{"compound": "Sc2TlInSe4", "space_group": "P2/m", "method": "LDA", "formation energy [eV per atom]": -1.2}
{"compound": "Ti4Ni3", "space_group": "P6/mmm, No. 191", "method": "LDA", "formation energy [eV per atom]": -0.4}
{"compound": "Al3Co", "space_group": "Immm", "method": "MACE-MPA-0 (machine-learned potential)", "formation energy [eV per atom]": -0.3, "experiment": "Al3Co (phase not stated): formation enthalpy -36.4 kcal/mol (298 K)"}
{"compound": "AuCoS2", "space_group": "R-3m", "method": "RPA@r²SCAN", "remark": "doubtful: it includes the strain energy of another functional's geometry", "formation energy [eV per atom]": -0.4}